Simulation summary

crystal, symmetry, case, functional, remark, result
4H-carborundum, "P6₃mc, hexagonal", "vacancy–boron complex (V_C–B_C), in its lowest form at each charge", DD-r2SCAN, not checked against measurements, lowest principal value of the elastic dipole (positive if it expands the crystal) (charge 0) -2.8 eV; middle principal value of the elastic dipole (positive if it expands the crystal) (charge 0) 2.9 eV; highest principal value of the elastic dipole (positive if it expands the crystal) (charge 0) 15.3 eV
TiO₂ in the rutile structure with Zr occupying 1 of the Ti sites in 8 formula units, -, "(001) film at +2% biaxial strain, space group C2, the ideal rutile cell's axes a ≤ b", PBEsol on r2SCAN+rVV10 geometries, not checked against measurements, mean Born effective charge of Ti along a 5.62 e; mean Born effective charge of Ti along b 5.62 e; mean Born effective charge of Ti along c 7.33 e; mean Born effective charge of Zr along a 5.80 e; mean Born effective charge of Zr along b 5.80 e; mean Born effective charge of Zr along c 7.23 e
low-cristobalite SiO₂(101) (single-silanol coverage: 4.9 nm⁻²), -, "band of the symmetric C-H stretch of CH2 bonded to C and N (the lower in wavenumber of 2 such; one mode per cell) at the reacting site after the step O-H* + Hf(NEtMe)4 → O-Hf(NEtMe)3* + HNEtMe, 1.6 nm² cell", rev-vdW-DF2, such values missed their lab check in r2SCAN+rVV10; the product may have lower forms, harmonic wavenumber 2835 cm-1
non-crystalline In–Ga–Zn oxide with [In]:[Ga]:[Zn] = 1:3:6, -, "O atom (bonded to 2 Ga and 1 Zn at 1.85 to 1.99 Å), defect-free, quenched sample 3", HSE06 on r2SCAN geometries, such values missed their lab check; a learned potential made the glass, quadrupole coupling C_Q of ¹⁷O 5.54 MHz
amorphous In-Zn oxide (In:Zn = 5:1), -, "O atom (bonded to 3 In at 2.07 to 2.09 Å), defect-free, quenched sample 2", DFT (r2SCAN), such values missed their lab check; a learned potential made the glass, quadrupole coupling C_Q of ¹⁷O 4.54 MHz; field-gradient asymmetry η 0.36
clean (111) surface of iridium, -, "etch step O2(g) → O (on 1 Ir) + O (on 3 Ir) (O2 breaking its O-O bond), 1.02 nm² cell", r2SCAN+rVV10, -, O-O distance at the transition state (a bond that the reaction breaks) 1.67 Å; lower bound on the transition state's imaginary frequency 468 cm-1
"silicon (100) surface, 2×1 dimer reconstruction, with one chlorine atom on each dimer atom", -, "reaction Cl* + Ge2H6 → H* + GeH2(GeH3)Cl, 1.18 nm² cell", HSE06-D3(BJ)//r2SCAN+rVV10, r2SCAN+rVV10 missed its lab check on barriers, activation barrier (from the adsorbed state) 1.51 eV; transition-state energy (relative to the separated reactants) 1.18 eV
gas-phase addition Ta((CH3)3CN)(N(CH3)2)3 + SiH4 → TaH(SiH3NC(CH3)3)(N(CH3)2)3, -, -, ωB97X-D3(BJ), -, Hirshfeld charge on the Ta in the first reactant 0.67 e; Si-H distance (reacting bond in the second reactant) 1.48 Å; Si-H Mayer bond order (reacting bond in the second reactant) 0.96; Hirshfeld charge on the Si in the second reactant 0.29 e